Calculated properties

| formula | symmetry | system | theory | remark | result |
|---|---|---|---|---|---|
| monoclinic Ga2O3 | - | interstitial N atom (N_i), q = +2, point group C1 | RPBE at r2SCAN's lattice | - | bond length N-O (the shortest at the defect) 1.304 Å |
| low quartz (SiO2) | - | interstitial N atom (N_i), q = 0, point group C1 | HSE06 at r2SCAN's lattice | - | bond length N-O (at the defect) 1.301 Å |
| baddeleyite-type HfO2 | - | Ba-N pair (BaHf–NO), net charge -1, oxygen site of coordination number 3, defect symmetry C1 | RPBE at r2SCAN's lattice | - | bond length N-O (at the defect) 1.511 Å |
| a-InGaZnO4 with OH coverage of 6.9 nm⁻² | - | N atom (bonded to O of the surface) of reacted NF3 (split into FNO (with O from the slab, with no bond to the surface), F (on Ga and Zn) and F (on Ga)), θ = 0.86 nm⁻² | r2SCAN+rVV10 | one small patch, and a learned potential made the glass; the surface is metastable, as it has a lower form; other products may be lower | bond length N-O (to the surface) 1.10 Å; height above the adsorbate-free surface's top heavy atom 1.8 Å |
| bixbyite In2O3 | Ia-3 | interstitial N atom (N_i), q = +1, point group C1 | RPBE at r2SCAN's lattice | - | bond length N-O (at the defect) 1.262 Å |
| ordered Hf0.5Zr0.5O2 | Pc | F-N pair (FO–NO), C1-symmetry defect of charge +2 at a 3-fold coordinated oxygen site, polar orthorhombic structure with alternating (001) layers of hafnium and zirconium | RPBE at r2SCAN's lattice | the structure may be metastable in r2SCAN | bond length N-O (at the defect) 1.556 Å; mean distance from F to 2 Hf neighbours (for the defect's F) 2.194 Å |
| clean α-Al2O3(0001) slab | - | N atom (bonded to O of the surface) of reacted NF3 (split into NO (with O from the slab, with no bond to the surface) and 3 × F (on Al)), θ = 0.73 nm⁻² | r2SCAN+rVV10 | other products may be lower | bond length N-O (to the surface) 1.09 Å; height above the adsorbate-free surface's top heavy atom 2.0 Å |
| bare CoSi2(111), ending in a Si-Co-Si trilayer | - | N atom (bonded to O, and to 2 Si and Co of the surface) of intact adsorbed NO, coverage 0.91 per nm² | r2SCAN+rVV10 | - | bond length N-O 1.43 Å; bond length N-Si (to the surface) 1.91 Å; bond length N-Co (to the surface) 1.93 Å; height above the adsorbate-free surface's top heavy atom 0.6 Å |
| anatase TiO2 | I41/amd | N-Y pair (NO–YTi), q = +1, point group C1 | HSE06 at r2SCAN's lattice | - | bond length N-O (at the defect) 1.334 Å |
| hexagonal La2O3 | - | Ge-N pair (GeLa–NO), net charge +2, oxygen site of coordination number 4, defect symmetry C1 | HSE06 at r2SCAN's lattice | further local modes may be missing | bond length N-O (at the defect) 1.488 Å |